Calculated properties

Task: estimate the LAK with a full core hole on r2SCAN geometries result for an O atom (neighbours Ga at 1.85 Å (which has 5 O), Ga at 1.94 Å (5 O), Ga at 1.97 Å (5 O)) in amorphous GaZnO_x (Ga/Zn = 2/1) (non-defective cell, melt-quench realization 2, spectrum broadened by 1 eV, photon energies calibrated using the experimental ZnO peak) (remark: not checked against measurements; a learned potential made the glass).
Answer: cross section at the 1st of 3 maxima in the O K-edge NEXAFS spectrum 1.21 Mb, σ_abs at O K-edge peak 2 of 3 0.68 Mb and σ_abs at the 3rd of 3 O K-edge peaks 0.62 Mb

Task: estimate the r2SCAN with half a core hole result for an O atom (neighbours Ga at 1.81 Å (which has 4 O), Ga at 1.85 Å (4 O), Ga at 1.97 Å (5 O)) in amorphous InGaO_x (In/Ga = 1/5) (non-defective cell, melt-quench realization 1, spectrum broadened by 1 eV, photon energies calibrated using the experimental ZnO peak) (remark: not checked against measurements; a learned potential made the glass).
Answer: cross section at the 1st of 2 maxima in the O K-edge NEXAFS spectrum 1.27 Mb and σ_abs at O K-edge peak 2 of 2 0.49 Mb

Task: estimate the r2SCAN with half a core hole result for an O atom (neighbours Zn at 1.88 Å (which has 3 O), Ga at 1.90 Å (4 O), Zn at 1.99 Å (4 O), In at 2.21 Å (6 O)) in a-InGaZnO4 (low density, 5.53 g/cc) (non-defective cell, melt-quench realization 5, spectrum broadened by 1 eV, photon energies calibrated using the experimental ZnO peak) (remark: not checked against measurements; a learned potential made the glass).
Answer: cross section at the 1st of 4 maxima in the O K-edge NEXAFS spectrum 1.07 Mb, σ_abs at O K-edge peak 2 of 4 1.41 Mb, σ_abs at the 3rd of 4 O K-edge peaks 0.92 Mb and σ_abs at the 4th of 4 O K-edge maxima 0.44 Mb

Q: What does r2SCAN with half a core hole give for an O atom (neighbours Zn at 1.96 Å (which has 4 O), Zn at 2.00 Å (4 O), Zn at 2.04 Å (4 O), In at 2.30 Å (6 O)) in amorphous InZnO_x (In/Zn = 1/2) (non-defective cell, melt-quench realization 2, spectrum broadened by 1 eV, photon energies calibrated using the experimental ZnO peak) (remark: not checked against measurements; a learned potential made the glass)?
A: The cross section at the 1st of 3 maxima in the O K-edge NEXAFS spectrum is 1.07 Mb, the σ_abs at O K-edge peak 2 of 3 is 1.34 Mb and the σ_abs at the 3rd of 3 O K-edge peaks is 0.46 Mb.

Task: estimate the r2SCAN with half a core hole result for the mean spectrum of 8 random O atoms in amorphous In-Zn oxide (In:Zn = 5:1) (defect-free, quenched sample 4, 1 eV broadening, energy scale calibrated to ZnO's measured peak) (remark: not checked against measurements; a learned potential made the glass).
Answer: cross section at the 1st of 2 maxima in the O K-edge NEXAFS spectrum 1.06 Mb and σ_abs at O K-edge peak 2 of 2 0.87 Mb

Q: What does LAK with a full core hole on r2SCAN geometries give for an O atom (neighbours In at 2.09 Å (which has 5 O), In at 2.13 Å (6 O), In at 2.22 Å (6 O), In at 2.23 Å (6 O)) in amorphous In-Zn oxide (In:Zn = 2:1) (defect-free, quenched sample 2, 1 eV broadening, energy scale calibrated to ZnO's measured peak) (remark: not checked against measurements; a learned potential made the glass)?
A: The cross section at the 1st of 2 maxima in the O K-edge NEXAFS spectrum is 1.30 Mb and the σ_abs at O K-edge peak 2 of 2 is 0.78 Mb.

Task: estimate the r2SCAN with half a core hole result for the mean spectrum of 8 random O atoms in amorphous multicomponent oxide with In, Ga and Zn cations in a mole ratio of 1:4:1 (non-defective cell, melt-quench realization 4, spectrum broadened by 1 eV, photon energies calibrated using the experimental ZnO peak) (remark: not checked against measurements; a learned potential made the glass).
Answer: cross section at the 1st of 2 maxima in the O K-edge NEXAFS spectrum 0.97 Mb and σ_abs at O K-edge peak 2 of 2 0.95 Mb

Q: What does r2SCAN with half a core hole give for an O atom (neighbours Ga at 1.86 Å (which has 4 O), Ga at 1.91 Å (4 O), In at 2.10 Å (5 O); 1.48 Å from the defect) at an O vacancy (charge +2; the missing O was bonded to 1 In and 2 Ga; nearest metals Ga at 1.9 Å, In at 2.0 Å, Ga at 2.2 Å, In at 2.9 Å and Ga at 3.6 Å) in amorphous In-Ga-Zn oxide (In:Ga:Zn = 2:3:1) (1 eV broadening, energy scale calibrated to ZnO's measured peak) (remark: not checked against measurements; a learned potential made the glass; includes a lasting rearrangement of the glass)?
A: The cross section at the 1st of 4 maxima in the O K-edge NEXAFS spectrum is 0.90 Mb, the σ_abs at O K-edge peak 2 of 4 is 1.18 Mb, the σ_abs at the 3rd of 4 O K-edge peaks is 0.94 Mb and the σ_abs at the 4th of 4 O K-edge maxima is 0.44 Mb.